Simulation summary

Ni-Cu-Al compound NiCuAl₃ [P3m1, #156] by SCAN+rVV10 -> density of states N(E) averaged over approximately E_F ± 0.4 eV 0.196 states/eV per atom
YPd2Au8, (100) film, about 7 Å thick (on the ordered crystal's own axes), with Ag for the outermost Au by HISS (remark: doubtful) -> density of states N(E) averaged over approximately E_F ± 0.2 eV 0.286 states/eV per atom
Bi4Se3O4 [Amm2] by GGA-PBEsol -> E_f -0.90 eV atom⁻¹
HfZrTi₂N₄ (hafnium zirconium titanium nitride) [P4mm, #99], (110) surface, 4.4 Å film by r2SCAN+rVV10 -> density of states N(E) averaged over approximately E_F ± 0.2 eV 0.456 states/eV per atom
RuO2 [Pa-3], S substituting for O, 1 in 32 by r2SCAN+rVV10 -> density of states N(E) averaged over approximately E_F ± 0.4 eV 0.513 states/eV per atom
LaYFe2CGe2 [Cm], (010) surface, 8.0 Å film by r2SCAN meta-GGA (remark: doubtful) -> specific surface energy 1.56 J/m2
ordered Hf₀.₅Zr₁.₅N [Amm2, #38] by MACE-MPA-0 (machine-learned potential) -> mean atomic volume 16.1 Å^3/atom
CrNi5 [P-62m] by SevenNet-l3i5 (machine-learned potential) -> mean atomic volume 10.9 Å^3/atom
SrCu₃Ge₂ (strontium copper germanide) [P6₃/mmc, #194], Li incorporated on the Cu sublattice (Li_Cu) (7-fold site), 1 in 18 by r2SCAN meta-GGA -> cell length a 4.127 Å, unit-cell edge length c 14.48 Å, average of the 7 shortest interatomic distances from the doping site 2.552 Å, change in cell volume per atom 0.527 %
Fe₁₁Si (iron silicide) [Cmmm, #65], (010) surface, 5.9 Å film by PBEsol+DMFT -> largest persistent d-electron local moment in the paramagnet 2.152 μ_B, largest instantaneous d-shell magnetic moment 2.544 μ_B
WSnS₄ (tungsten tin sulfide) [P3̄m1, #164], neutral S-on-W antisite defect (S_W), 48-atom cell by rVV10 (remark: doubtful) -> net spin magnetization integrated over the cell 0.166 μ_B, maximum spin magnetic moment on a single atom 0.017 μ_B
Zr6VGa2 [P-62m], (10-10) surface, 19.6 Å film by GGA-PBEsol -> work function Φ 3.65 eV
Pd₃Se₂Te₈Ti₂ [P3m1, #156], neutral Te-on-Pd antisite defect (Te_Pd) (site 3 of 3), 45-atom cell, from the pure elements by optB88-vdW (remark: doubtful: it includes the strain energy of another functional's geometry) -> formation energy E_f 1.63 eV
SrCaLa2In4 [R-3m], Ag substituting for In (14-fold site), 1 in 16 by HSE06 hybrid DFT -> energy of substitution 0.42 eV
Y₂HfP₃ (yttrium hafnium phosphide) [I4/mmm, #139], neutral Hf-on-Y antisite defect (Hf_Y), 30-atom cell, from the pure elements by GGA-PBEsol -> formation energy E_f 0.76 eV
3R-AgO₂Sc(112̄0) slab, 8.0 Å film by MGGAC -> ionisation energy 4.93 eV
Ba₃ScFe₂O₉ (barium scandium iron oxide) [P3̄m1, #164] by r2SCAN meta-GGA (remark: doubtful) -> spin polarization near the Fermi level 54.53 %
OP₃S₄Sc₈ [R3̄m, #166], Se incorporated on the P sublattice (Se_P), 1 in 6 by GGA-PBEsol -> energy of substitution 0.06 eV
CaClI₅RbV [P1, #1] by r2SCAN meta-GGA -> net spin moment 0.22 μB per atom
MgSe₂Te₆Zn₇ [Cm, #8], Cu incorporated on the Zn sublattice (Cu_Zn) (site 6 of 7), 1 in 14 by r2SCAN meta-GGA -> cell length a 14.12 Å, b-axis length 4.255 Å, unit-cell edge length c 14.79 Å, average of the 4 shortest interatomic distances from the doping site 2.518 Å, change in cell volume per atom -0.854 %
Ni4GeSi [Pmn21], (100) surface, 7.5 Å film by r2SCAN meta-GGA -> density of states N(E) averaged over approximately E_F ± 0.2 eV 0.640 states/eV per atom
spinel cadmium indate [Fd3̄m, #227] by HSE06 hybrid DFT -> cell length a 9.190 Å; vs observed: a = 9.115 Å (spinel)
SiTaTe [P4/nmm, #129], Br incorporated on the Te sublattice (Br_Te), 1 in 8 by r2SCAN+rVV10 -> energy of substitution 0.13 eV
Cu₂In₂PdPtZr₂ [P4̄m2, #115], neutral In vacancy defect (Vac_In), 32-atom cell by HISS -> density of states N(E) averaged over approximately E_F ± 0.4 eV 0.408 states/eV per atom